{"formula": "RbBaAlH6", "sg": "F-43m", "xc": "r2SCAN", "energy above the convex hull [meV atom⁻¹]": 0.0, "cohesive energy [eV atom⁻¹]": 2.71, "density ρ [g/cc]": 3.28}